First-principles data

| formula | system | functional | remark | result |
|---|---|---|---|---|
| F-terminated Si(100)-(2×1) (one F per dimer atom) | Si atom (in C2H8NSi; bonded to 2 H and N, and to F of the surface) of reacted SiH3(NMe2) (split into C2H8FNSi (with F from the slab, with no bond to the surface) and H (on Si)), adsorption density 0.85 nm⁻² | HSE06 ΔSCF on r2SCAN+rVV10 geometries | its lab check passed, but had no case like this; other products may be lower | EB(Si 2p3/2) (adsorbate-free surface E_vac = 0, calibrated to one experimental line) 107.42 eV; silicon 2p3/2 core-electron binding energy shift (ΔCEBE) from the same level in the substrate 1.70 eV |
| bare β-Si₃N₄ (0001) surface | surface Si atom (bonded to 3 N, and to N of the adsorbate; 0.2 Å below the adsorbate-free surface's top heavy atom; Si-N 1.62 to 1.81 Å, Si-adsorbate N 1.87 Å) beside intact adsorbed Ta(NMe2)5, adsorption density 0.67 nm⁻² | PBEsol ΔSCF on r2SCAN+rVV10 geometries | its lab check passed, but had no case like this; the surface is metastable, as it has a lower form; at best metastable, as a reacted form is lower | EB(Si 2p3/2) (adsorbate-free surface E_vac = 0, calibrated to one experimental line) 106.74 eV; silicon 2p3/2 core-electron binding energy shift (ΔCEBE) from the same level in the substrate 0.01 eV |
| amorphous SiO₂ with a surface fluorine density of 4.1 nm⁻² | Si atom (bonded to 3 O and C) of intact adsorbed (3-aminopropyl)triethoxysilane, adsorption density 0.69 nm⁻² | PBEsol ΔSCF on r2SCAN+rVV10 geometries | its lab check passed, but had no case like this; one small patch, and a learned potential made the glass; the surface is metastable, as it has a lower form | EB(Si 2p3/2) (adsorbate-free surface E_vac = 0, calibrated to one experimental line) 107.40 eV; silicon 2p3/2 core-electron binding energy shift (ΔCEBE) from the same level in the substrate -1.85 eV |
| bare, unpassivated NiSi(010) (space group No. 62, Pnma setting, b shortest) | surface Si atom (bonded to 4 Ni and Si, and to C of the adsorbate; 0.2 Å above the adsorbate-free surface's top heavy atom; one of 2 alike) beside intact adsorbed dicobalt hexacarbonyl tert-butylacetylene, adsorption density 0.44 nm⁻² | RPBE ΔSCF on r2SCAN+rVV10 geometries | its lab check passed, but had no case like this; the thin slab distorts; the surface is metastable, as it has a lower form; partly dissociated, with a bond stretched by over 18%; a bond of the surface opens | EB(Si 2p3/2) (EF = 0, calibrated to one experimental line) 99.47 eV; silicon 2p3/2 core-electron binding energy shift (ΔCEBE) from the same level in the substrate -0.21 eV |
| OH/H-terminated Si₀.₅Ge₀.₅(100) (OH on Si and H on Ge of each dimer, alternating sides along the row) | Si atom (in Cl5Si2; bonded to 2 Cl and Si, and to O of the surface) of the adsorbed product of the step O-H* + Si2Cl6 → O-Si(SiCl3)Cl2* + HCl (SiCl3 = trichlorosilyl), adsorption density 0.82 nm⁻² | PBEsol ΔSCF on r2SCAN+rVV10 geometries | its lab check passed, but had no case like this; one random arrangement of the alloy; the product may have lower forms | EB(Si 2p3/2) (adsorbate-free surface E_vac = 0, calibrated to one experimental line) 107.15 eV; silicon 2p3/2 core-electron binding energy shift (ΔCEBE) from the same level in the substrate 3.38 eV |